DFT results

When CaZrPt2 [P4/mmm, No. 123] is calculated with HSE06 hybrid DFT (remark: doubtful), the electronic DOS in a window of about ±0.2 eV centered on the Fermi energy is 0.448 states/eV per atom and the average vF is 6.139 10⁵ m/s. We ran DFT (PBEsol) on SrMgCu2Cd2 [P-3m1] and found that its bulk modulus is 52 GPa. When AcScTeO6 [P312] (-2% uniaxial strain along [0001]) is calculated with DFT (PBEsol), the mean atomic volume is 14 Å3/atom. We ran v2-sregTM on Sc6SiGeC2 [Fm-3m, No. 225] (under biaxial strain of +1.6% in the (001) plane) and found that its electronic DOS in a window of about ±0.2 eV centered on the Fermi energy is 0.487 states/eV per atom. We ran HSE06 hybrid DFT on CaCuAgIn [F-43m, No. 216] and found that its ΔHf is -0.2 eV per atom. We ran PET-MAD-S 1.6 (machine-learned potential) on Cu2ZnSiS2Te2 [C2, No. 5] (remark: without LO-TO splitting) and found that its highest optical phonon frequency at Γ is 442 cm⁻¹. When LiMgHgBi [F-43m, No. 216] is calculated with DFT (PBEsol), the bulk modulus is 43 GPa. We ran DFT (PBEsol) on SrLaPd2Sb2 [P-3m1, No. 164] (remark: without LO-TO splitting) and found that its highest optical phonon frequency at Γ is 199 cm⁻¹.